Si(100) 2×1 with both atoms of every dimer bearing one F, etch step F2(g) → F (on a further Si and a further Si) + F (on a further Si), with the surface's Si-Si parted (the first reaction of F2 near the Si-Si back bond of (*Si)SiF3; once the site has reacted with 2 F2; Ge in place of one of the site's Si neighbours), A = 1.18 nm² per surface cell / rev-vdW-DF2//r2SCAN+rVV10 (remark: not checked against measurements) / adsorption energy before reaction (negative if bound): -0.10 eV
pristine Re(0001) surface, etch step HF(g) → F (on 3 Re) + H (on 3 Re) (HF breaking its H-F bond), A = 1.05 nm² per surface cell / r2SCAN+rVV10 (remark: not checked against measurements) / adsorption energy before reaction (negative if bound): -0.33 eV / ΔE_rxn (separated reactants → product): -1.59 eV
low-cristobalite SiO2(101) carrying 4.9 single silanol (≡Si–OH) sites per nm², etch step (*O)2GeF2 + HF(g) → (*O)GeF3 + *OH (HF breaking the Ge-O back bond; once the site has reacted with 1 HF; Ge in place of the reacting Si atom), 1.63 nm² slab model / HSE06-D3(BJ)//r2SCAN+rVV10 with a ωB97M-V cluster correction (remark: not checked against measurements) / reactant adsorption energy (negative if bound): -0.60 eV / ΔE (separated reactants → product): -0.22 eV
H-covered (000-1) surface of the 4H polytype of SiC, with bilayer steps, reaction Cl(g) + H* → HCl(g) (abstraction by a radical) at a surface Si atom at a step's edge, lateral cell area of 2.62 nm² / r2SCAN+rVV10 (remark: not checked against measurements; a carrier lies partly on the slab's underside; the surface has already gained unpaired spins) / adsorption energy before reaction (negative if bound): -1.24 eV
hydroxylated α-Al2O3(0001), with 15.3 bridging OH per nm², reaction O-H* + Al(OiPr)3 → O-Al(OiPr)2* + iPrOH (first ligand exchange), 1.37 nm² cell / HSE06-D3(BJ)//r2SCAN+rVV10 (remark: not checked against measurements) / adsorption energy before reaction (negative if bound): -3.17 eV / best-site reaction energy including product desorption, from separated reactants to separated products (best of the sites found): -2.25 eV
hydroxylated m-HfO2(-111) (2.3 terminal OH nm⁻², 2.3 bridging OH nm⁻²), reaction O-H* + WF6 → O-WF5* + HF (first ligand exchange), lateral cell area of 1.31 nm² / HSE06-D3(BJ)//r2SCAN+rVV10 (remark: not checked against measurements; other bonds change too) / adsorption energy before reaction (negative if bound): -2.61 eV / reaction energy from separated reactants to separated products: -2.30 eV / reaction energy from separated reactants to adsorbed products, before desorption: -2.14 eV
H/Ge(110) surface, H-covered everywhere but the reaction site, reaction SbH3(g) → SbH2* + H* (dissociative adsorption) at two bonded surface atoms (bare Ge and bare Ge), lateral cell area of 1.36 nm² / RPBE//r2SCAN+rVV10 (remark: not checked against measurements) / adsorption energy before reaction (negative if bound): 0.00 eV / reaction energy ΔE, separated reactants → product: -1.17 eV
H-terminated Si(001)-(2×1) apart from the reaction site, with one As atom in the nearest equivalent top-layer site not bonded to the reaction site, reaction Si2H6(g) → SiH3* + SiH3* (dissociative adsorption) at the two atoms of one dimer (bare Si and bare Si), no hydrogen adsorbed on arsenic, 2.36 nm^2 supercell / RPBE//r2SCAN+rVV10 (remark: not checked against measurements) / adsorption energy before reaction (negative if bound): 0.12 eV / reaction energy ΔE, separated reactants → product: -1.90 eV
otherwise H-covered AlN(0001), reaction H2(g) + C2H5* → H* + C2H6(g) (exchange with a surface group; the molecule's H atom bonds to the surface group's C atom, and the rest of the molecule stays on the surface) at a surface Al atom, H on three top atoms in four, a neighbouring Al bears H, 1.00 nm² cell / rev-vdW-DF2//r2SCAN+rVV10 (remark: not checked against measurements) / adsorption energy before reaction (negative if bound): -0.31 eV / reaction energy from separated reactants to separated products: 0.08 eV / reaction energy from separated reactants to adsorbed products, before desorption: -0.12 eV / ΔE_des of the gaseous product: 0.20 eV
GaN(0001), with OH on three in four of the top Ga atoms and H2O on the rest, reaction O-H* + MoO2Cl2 → O-MoO2Cl* + HCl (first ligand exchange), 1.05 nm² cell / rev-vdW-DF2//r2SCAN+rVV10 (remark: not checked against measurements; other bonds change too; the polar slab has an unscreened field) / adsorption energy before reaction (negative if bound): -0.93 eV / reaction energy from separated reactants to separated products: -0.04 eV / reaction energy from separated reactants to adsorbed products, before desorption: -0.40 eV / ΔE_des of the gaseous product: 0.36 eV
otherwise H-passivated Si(001)-2×1 surface, reaction Ge2H6(g) → Ge2H5* + H* (dissociative adsorption) at the two atoms of one dimer (bare Ge and bare Ge), lateral cell area of 2.36 nm² / RPBE//r2SCAN+rVV10 (remark: not checked against measurements) / adsorption energy before reaction (negative if bound): 0.25 eV / reaction energy ΔE, separated reactants → product: -1.10 eV
bare Cu2O(111) surface, ligand transfer O* + Hacac → O-H* + acac*, which hands acac to a top Cu atom (originally bonded to 1 O), A = 1.24 nm² per surface cell / HSE06-D3(BJ)//r2SCAN+rVV10 (remark: not checked against measurements) / adsorption energy before reaction (negative if bound): -1.56 eV / ΔE_rxn (separated reactants → product): -1.61 eV